First-principles data

NiIrAu (space group P4/nmm, #129) by r²SCAN → mean Bader atomic volume of nickel 10.2 Å3, mean Bader atomic volume of iridium 15.0 Å3, mean Bader atomic volume of gold 17.2 Å3
CsAg3ZrTe4 (space group P2_1/m, #11) by r2SCAN+rVV10 → mean Bader atomic volume of cesium 41.9 Å3, mean Bader atomic volume of silver 21.9 Å3, mean Bader atomic volume of zirconium 16.8 Å3, mean Bader atomic volume of tellurium 43.4 Å3
Sc4Pt (space group I4/m, #87) by r²SCAN → mean Bader atomic volume of scandium 18.6 Å3, mean Bader atomic volume of platinum 35.1 Å3
La6SnAs2Se3 (space group C2/m, #12) by r2SCAN+rVV10 → mean Bader atomic volume of lanthanum 23.7 Å3, mean Bader atomic volume of tin 41.3 Å3, mean Bader atomic volume of arsenic 35.7 Å3, mean Bader atomic volume of selenium 34.6 Å3